Calculated properties

optB88-vdW//rev-vdW-DF2 gives the reaction RhCp(CO)2(g) + 1/2 chd(g) → Rh(s) + 1/2 C6H6(g) + CpH(g) + 2 CO(g) (chd: 1,3-cyclohexadiene) (remark: this method missed its lab check, putting depositions too far uphill) an electronic reaction energy ΔE$_{r}$ of 1.15 eV, a reaction free energy ΔG(T = 200 °C, p$_{i}$ = 1 bar for each gas) of -0.31 eV, a reaction free energy ΔG(T = 300 °C, p$_{i}$ = 1 bar for each gas) of -0.59 eV and a reaction free energy ΔG(T = 400 °C, p$_{i}$ = 1 bar for each gas) of -0.86 eV.
optB88-vdW//rev-vdW-DF2 predicts that the reaction Ru(C6H6)(chd)(g) + 24 N2O(g) → Ru(s) + 12 CO2(g) + 7 H2(g) + 24 N2(g) (chd: 1,3-cyclohexadiene) (remark: this method missed its lab check, putting depositions too far uphill) has an electronic reaction energy ΔE$_{r}$ of -57.20 eV, a reaction free energy ΔG(T = 200 °C, p$_{i}$ = 1 bar for each gas) of -71.63 eV, a reaction free energy ΔG(T = 300 °C, p$_{i}$ = 1 bar for each gas) of -74.17 eV and a reaction free energy ΔG(T = 400 °C, p$_{i}$ = 1 bar for each gas) of -76.76 eV.
r2SCAN+rVV10//rev-vdW-DF2 gives the reaction Ir(CH2CHCH2)3(g) + 21 O3(g) → Ir(s) + 9 CO2(g) + 9/2 H2(g) + 21 O2(g) + 3 H2O(g) (remark: this method missed its lab check, putting depositions too far uphill) an electronic reaction energy ΔE$_{r}$ of -80.97 eV, a reaction free energy ΔG(T = 200 °C, p$_{i}$ = 1 bar for each gas) of -91.57 eV, a reaction free energy ΔG(T = 300 °C, p$_{i}$ = 1 bar for each gas) of -93.70 eV and a reaction free energy ΔG(T = 400 °C, p$_{i}$ = 1 bar for each gas) of -95.80 eV.
rev-vdW-DF2 gives the reaction TaF5(g) + 5/3 NH3(g) → TaN(s) + 1/3 N2(g) + 5 HF(g) (remark: this method missed its lab check, putting depositions too far uphill) an electronic reaction energy ΔE$_{r}$ of 4.09 eV, a reaction free energy ΔG(T = 200 °C, p$_{i}$ = 1 bar for each gas) of 2.39 eV, a reaction free energy ΔG(T = 300 °C, p$_{i}$ = 1 bar for each gas) of 2.08 eV and a reaction free energy ΔG(T = 400 °C, p$_{i}$ = 1 bar for each gas) of 1.76 eV.